An ordered monolayer of the sulfonic acid C8H18O3S (R-SO3H → RSO3* + H*, R = octyl, H* on a surface anion) on bare GaN(10-10) (3.04 molecules per nm², 1 per cell) was studied in rev-vdW-DF2 (remark: this kind of calculation missed its lab check), where its ML thickness (top atom of uncoated substrate to top atom of film, leaving out H) equals 8.8 angstrom.